Calculated properties

Q: What does r2SCAN+rVV10 give for WCl5 bound to hydroxylated monoclinic ZrO2(-111), areal density of bridging OH 4.5/nm² (molecular adsorbate, areal density 0.75 nm⁻²) (remark: a bond of the surface opens)?
A: The minimum Cl-Zr distance between adsorbate Cl and surface Zr is 2.79 Å, the minimum W-O distance between adsorbate W and surface O is 1.78 Å, the shortest O-H···Cl hydrogen bond length, from surface H to acceptor Cl is 2.15 Å and the largest adsorption-induced change in W-Cl bond length is 0.214 Å.